First-principles data

Crystal	Case	Method	Remark	lg of the substrate-to-substrate uptake rate ratio, Cu(111) divided by HfO₂, T = 150 °C	lg of the substrate-to-substrate uptake rate ratio, Cu(111) divided by HfO₂, T = 250 °C	lg of the substrate-to-substrate uptake rate ratio, Cu(111) divided by HfO₂, T = 350 °C
pristine Cu(111) compared to a-HfO₂ with a surface OH density of 6.7 per nm²	initial uptake of (cyclopentadienyl)tris(dimethylamido)hafnium after the inhibitor 1,3-dimethylimidazol-2-ylidene (100 Pa; a full layer wherever it stays), precursor supplied at 10 Pa	transition-state theory on r2SCAN+rVV10 (no better than guessing on published processes)	this method missed its lab check on sticking probabilities; first steps on ideal surfaces, not a film's selectivity; one patch of a glass that a learned potential made; this approach missed its lab check on selectivity; uptake on Cu(111) is rough	-17.0	-15.4	-13.9